DFT results

According to r2SCAN, platinum (Pt) (Fm-3m) (tensile axis ∥ [111], all other σij = 0) (remark: a lower, probably false magnetic state was set aside; sensitive to the electronic smearing; past the first instability in r2SCAN) has a tensile Cauchy stress σ at a strain of 5% of 7.49 GPa, a tensile Cauchy stress σ at a strain of 7.5% of 11.4 GPa, a tensile Cauchy stress σ at a strain of 10% of 14.8 GPa, a tensile Cauchy stress σ at a strain of 12.5% of 17.7 GPa, a tensile Cauchy stress σ at a strain of 15% of 20.0 GPa and a tensile Cauchy stress σ at a strain of 17.5% of 21.6 GPa.

According to PBEsol, a Ge adatom on Ta(110) (remark: not checked against measurements) has an adatom adsorption energy E_ads (gas-phase atom as zero, negative if bound) of -5.152 eV.

According to rev-vdW-DF2, the band of the symmetric C-H stretch of CH3 bonded to C (2 modes per cell) at the reacting site after the step ZnEt* → Zn* + Et* (earlier: ZnEt2 dissociates at its bond to Et) on pristine Ir(111) (supercell cross-section 1.0 nm²) (remark: such values missed their lab check in r2SCAN+rVV10; the product may have lower forms) has an intensity-weighted centroid of the harmonic frequencies of 2871 cm-1.

According to LDA, ZrO2:Zn (Pca2₁, 3.12% cation-site substitution, 1.56% of O sites vacant for charge balance) (ε = 0% (biaxial), (111) film, Zr31ZnO63 SQS supercell, uniform P reversal, oxygen moving across the cation planes via a Pbcm structure) (remark: not checked against measurements) has a polarization switching barrier of 128.1 meV per formula unit, a relative energy of the reversed state (initial state = 0, dopants not redistributed) of 0.0 meV per formula unit and a half the switched polarization along c of 65.9 μC/cm².

At the r2SCAN+rVV10 level, a bilayer of MoSSe (Se-Mo-S from the bottom) on MoSSe (S-Mo-Se from the bottom) with its upper layer shifted 5/12 of the cell's long diagonal from AbA AbA stacking (at -4% biaxial strain, sites lettered from the bottom, anions in capitals, AbA BcB is at 1/3) (remark: not checked against measurements) shows an energy relative to AbA BcB stacking of 6.09 meV per unit cell, a vdW gap d_vdW (atomic plane to atomic plane) of 3.425 Å and a potential step ΔV (upper minus lower vacuum) of -14.1 mV.

At the PBEsol ΔSCF on r2SCAN+rVV10 geometries level, a Se atom (in C5H14OSbSeSi; bonded to Si and Sb) of the adsorbed product of the step O-Sb(OEt)2* + Se(SiMe3)2 → O-Sb(OEt)(Se(SiMe3))* + SiMe3(OEt) (earlier: Sb(OEt)3 binds at O-H and loses OEt as EtOH) on (101) surface of α-cristobalite SiO2 with a single-silanol density of 4.9 nm⁻² (surface coverage 0.61 nm⁻²) (remark: its lab check passed, but had no case like this; its calibration, in a metal, may not carry over; the product may have lower forms; less sure, as electrons probably drifted into a level that the hole pulls down) shows a Se 3d5/2 BE (vs. E_vac of the adsorbate-free surface, one-point calibration to experiment) of 59.67 eV.

At the r2SCAN level, cubic zinc-blende GaN with 4.17% of the cations substituted by Mg and 4.17% by Ge (zero pressure, one Ga44Mg2Ge2N48 SQS) (remark: not checked against measurements) shows an a of 4.504 Å.

At the PBEsol on rescaled r2SCAN geometries level, a free-standing 0.2 nm thick (11-20) film of Ni2Al3 (P-3m1) (1-atomic-layer slab) (remark: this method missed its lab check on elements' work functions) shows a Φ of 4.64 eV.

According to r2SCAN, gallium(III) antimonide (GaSb) (F-43m) (sheared along [001] on (110), cell otherwise free to relax) has a true shear stress τ at γ = 21% of 8.03 GPa, a true shear stress τ at γ = 24.5% of 8.90 GPa, a true shear stress τ at γ = 28% of 9.32 GPa, a true shear stress τ at γ = 29.5% of 9.38 GPa and a true shear stress τ at γ = 31.5% of 9.28 GPa.

According to r2SCAN, Pca2₁ ZrO2 (biaxial strain -3% in the (101) film plane, domain-wall-free switching through Pbcm with oxygen anions penetrating the cation planes) (remark: not checked against measurements) has a polarization switching barrier of 106.8 meV per formula unit and a half the switched polarization along c of 64.9 μC/cm².

At the RPBE + defect scattering theory level, the complex formed by O in an interstitial position and a vacant Ti site (O_{i}–Va_{Ti}) in titanium monosilicide (TiSi) (Pnma) (remark: not checked against measurements; only the initial slope, as a whole at.% may add far less) shows a direction-averaged residual resistivity per atomic percent in the dilute limit of 112 μΩ cm per at.%.

According to LDA, CuAlP2Se6 monolayer, CuInP2S6 structure type (upward-pointing dipole, relaxed from a polar starting structure) (remark: not checked against measurements; another form is lower than the polar one) has a valence band maximum with respect to the top-surface vacuum level of -5.466 eV and an energy of the conduction band bottom with the top-side vacuum level set to zero of -4.015 eV.

At the LAK on r2SCAN geometries level, a Zn atom (bonded to 4 O; 3.57 Å from the defect) at an O vacancy holding one H (charge +1; as H on metal; the missing O was bonded to 1 In and 2 Zn; nearest metals Zn at 1.7 Å, Zn at 1.7 Å, Zn at 2.8 Å, In at 3.0 Å and In at 3.3 Å) in non-crystalline In–Ga–Zn oxide with [In]:[Ga]:[Zn] = 1:1:4 (remark: such values missed their lab check; a learned potential made the glass; includes a lasting rearrangement of the glass) shows an electric quadrupole interaction constant C_Q(⁶⁷Zn) of 26.3 MHz.

At the PBEsol ΔSCF on r2SCAN+rVV10 geometries level, a C atom (bonded to 3 C and O) of intact adsorbed tBuOH on bare Mo(110) (coverage 0.89 per nm²) (remark: not checked against measurements) shows a core-level C 1s binding-energy shift (relative to C bonded to O and 3 C in gaseous tBuOH, after adding the adsorbate-free surface's work function) of -0.51 eV.

According to PBEsol ΔSCF on r2SCAN geometries, the complex formed by a C atom occupying an O lattice site and a Sr atom occupying a Hf lattice site (C_{O}–Sr_{Hf}) in monoclinic hafnium dioxide (P21/c) (charge -2, on the O site with 3 Hf at 2.04 to 2.14 Å, atom: Sr with 6 O at 2.28 to 2.65 Å and 1 C at 2.63 Å, part of the defect) (remark: such values missed their lab check, which had only other elements) has a Sr 3d BE shift referenced to the strontium-on-hafnium defect with charge -2 of 0.75 eV.

At the r2SCAN on r2SCAN+rVV10 geometries level, a surface Si atom (bonded to 3 N, and to N of the adsorbate; 0.2 Å below the adsorbate-free surface's top heavy atom; one of 3 alike) beside intact adsorbed Hf(NEtMe)4 on clean β-Si3N4(0001) surface (surface coverage 0.67 nm⁻²) (remark: the surface is metastable, as it has a lower form; partly dissociated, with a bond stretched by over 18%) shows a Si Bader charge (ground state) of 3.05 e, a Bader charge on Si in the core-hole state, including the charge of the hole of 2.94 e and an initial-state ΔBE(Si 2p3/2) range across like atoms (max − min) of 0.05 eV.